Calculated properties

rhombohedral Bi2SSeTe (R3m), atomically thin sheet, number of layers: 2 by HSE06@PBE (remark: doubtful) → E_vac − E_CBM 5.14 eV
monoclinic AsGa3PSb (Cm) by PBEsol (remark: doubtful: it includes the strain energy of another functional's geometry) → formation energy per atom -0.22 eV per atom
kyanite (Al2SiO5) (P-1), neutral Si vacancy (site 1 of 2), 32-atom cell by HSE06 → calculated widest band gap in the vicinity of the Fermi level 3.609 eV, calculated HOMO-LUMO energy gap ΔEHL 2.736 eV, total spin moment per cell 4 μB, largest atomic spin magnetic moment 0.747 μB [experiment: undoped Al2SiO5 (kyanite, P-1): band gap 9.4 eV (300 K, normal-incidence specular reflectance)]
2H-MoTe2 (P63/mmc), sheet, 1 layer by LDA (VWN) → reciprocal of the direction-averaged inverse hole effective mass 0.697 m_0
orthorhombic AuCsO (100) surface (Cmcm), film 11.6 angstroms in thickness by MACE-MPA-0 (machine-learned potential) → surface energy γ 0.22 J/m^2
monoclinic Br2NbP2Sc (Pm), atomically thin sheet, number of layers: 3 by HSE03 → calculated band gap Eg 1.20 eV
InGa2AlO6 (Cm) by HSE06@PBE → calculated widest band gap in the vicinity of the Fermi level 3.706 eV, calculated HOMO-LUMO energy gap ΔEHL 3.706 eV
AsO8PSb2, atomically thin sheet by PBEsol → E_mix (reference: SbAsO4 and SbPO4 sheets of the same type) 6.250 meV per atom
LiMg2 (R32), (10-10) surface, 6.3 Å film by PBE → electron work function 3.32 eV
monoclinic indium pyrosilicate (C2/m), Cu_i⁰ defect, 33 atoms per supercell by PBEsol (remark: doubtful) → total spin moment per cell 0.333 μB, largest atomic spin magnetic moment 0.082 μB
orthorhombic GeSi4Sn (Imm2) by LDA → conduction-band effective mass 0.28 m_0
tetragonal manganese disilicide (101) surface (I4/mcm), film 9.0 angstroms in thickness by r2SCAN (remark: doubtful: it includes the strain energy of another functional's geometry) → surface energy γ 1.75 J/m^2
monoclinic ordered Al1.5Ga0.5O3 (Cm), Ge_Ga defect, 1 of 4 replaced by PBE → total spin moment per cell 0.926 μB, largest atomic spin magnetic moment 0.182 μB
CeNiAs (P63/mmc), neutral Ce vacancy, 24-atom cell, from the pure elements by PBE (remark: doubtful: it includes the strain energy of another functional's geometry) → energy of formation 3.23 eV
rhombohedral ordered Cd0.5Hg0.5Te (11-20) surface (R3m), film 9.4 angstroms in thickness by LDA → valence band maximum below the vacuum level 5.34 eV
dolomite CaMgC2O6 (R-3) by PBEsol → calculated widest band gap in the vicinity of the Fermi level 5.027 eV, calculated HOMO-LUMO energy gap ΔEHL 5.027 eV